Calculated properties

compound	symmetry	case	method	result
BeCdSn₂P₄	I4̄	-	PET-OMAD-S (machine-learned potential)	shear modulus (Hill average) 33.65 GPa; Young's modulus (Hill average) 86.78 GPa; elastic constant C11 97.14 GPa; elastic constant C12 53.57 GPa; elastic constant C13 53.72 GPa; elastic constant C33 102.6 GPa
chalcopyrite AgAlSe2	I-42d	+1% uniaxial strain along [100]	PET-OMAD-S (machine-learned potential)	energy relative to the unstrained cell 0.216 meV/atom; uniaxial stress, positive in tension 0.300 GPa